DFT results

We ran r2SCAN meta-GGA on vanadium titanium silicide (VTiSi) in I4/mmm and found that its DOS within ~0.2 eV of E_F is 0.774 states/eV per atom, its Drude ħω_p (ab-plane component) is 4.128 eV, its ρ × λ (directional average) is 11.72 10⁻¹⁶ Ω m², its ab-plane ρ × λ is 9.491 10⁻¹⁶ Ω m² and its product of resistivity and electron mean free path along the c direction is 22.06 10⁻¹⁶ Ω m².
When B20 PtAl in P213 (-0.8% biaxial strain in the (111) plane) is calculated with r2SCAN meta-GGA, the DOS within ~0.2 eV of E_F is 0.188 states/eV per atom, the strain energy is 1.873 meV/atom and the mean in-plane stress σ_∥ (positive = tensile) is -2.626 GPa.
We ran DFT (PBEsol) on Nb8Cu in I4/mmm (remark: without LO-TO splitting) and found that its maximum zone-center phonon frequency (no LO-TO splitting) is 217 cm⁻¹.
When In2S in Cmcm (-3% biaxial strain in the (001) plane) is calculated with r2SCAN meta-GGA, the DOS within ~0.2 eV of E_F is 0.195 states/eV per atom and the mean in-plane stress σ_∥ (positive = tensile) is -4.666 GPa.
When MoRu3 in Pm-3m is calculated with r²SCAN-L, the DOS within ~0.4 eV of E_F is 0.982 states/eV per atom.
We ran r2SCAN meta-GGA on Rb2LiTeH in P4/mmm and found that its average electron effective mass is 0.50 m₀.
We ran SevenNet-l3i5 (machine-learned potential) on cubic BaPbO3 in Pm-3m and found that its maximum phonon frequency at Γ (simulation cell) is 566.3 cm⁻¹.
When TaNb5Fe2 in I4/mmm is calculated with r2SCAN meta-GGA, the DOS within ~0.2 eV of E_F is 0.833 states/eV per atom, the DOS spin polarization near E_F is 18.16 %, the Voigt–Reuss–Hill shear modulus is 56.23 GPa, the Hill Young's modulus E_H is 152.2 GPa, the elastic stiffness constant C11 is 239.5 GPa and the elastic stiffness constant C12 is 148.2 GPa.
When cesium yttrium indium bromide (CsYIn2Br6) in R3 is calculated with HSE06 hybrid DFT, the bulk modulus is 11 GPa.
When TiNbWAg in Pmmm (on the lattice of TiNbWRu) is calculated with r2SCAN meta-GGA, the average nearest-neighbor distance is 2.718 Å and the average distance from the Ag site to its 8 nearest neighbors is 2.733 Å.
When In2Ga2S5Se in C2 is calculated with M06, the calculated direct gap E_g,dir is 1.485 eV.
We ran BEEF-vdW on intermetallic Cu3Sn in P63/mmc (remark: without LO-TO splitting) and found that its maximum zone-center phonon frequency (no LO-TO splitting) is 205 cm⁻¹.
We ran DFT-LDA on intermetallic Ta2Pb in I4/mmm and found that its DOS within ~0.2 eV of E_F is 0.429 states/eV per atom and its mean Fermi speed is 5.107 10⁵ m/s.
When Ca2CdNSb in P4/mmm is calculated with HSE06 hybrid DFT (remark: without LO-TO splitting), the maximum zone-center phonon frequency (no LO-TO splitting) is 466 cm⁻¹.
We ran DFT (PBEsol) on CaCuMnGe2 in I-4m2 and found that its DOS within ~0.2 eV of E_F is 0.561 states/eV per atom, its DOS spin polarization near E_F is -6.43 %, its Voigt–Reuss–Hill shear modulus is 45.97 GPa, its Hill Young's modulus E_H is 116.0 GPa, its elastic stiffness constant C11 is 142.1 GPa and its elastic stiffness constant C12 is 29.29 GPa.
We ran DFT (PBEsol) on sodium iridium sulfide (NaIrS2) in R-3m and found that its lowest zone-centre optic mode frequency (negative when imaginary) is 118.7 cm⁻¹, its directionally averaged lattice thermal conductivity κ_L at room temperature is 10.99 W/m-K, its κ_ph(300 K) perpendicular to the c axis is 15.60 W/m-K and its average lattice thermal conductivity of the isotopically pure crystal at room temperature is 11.06 W/m-K.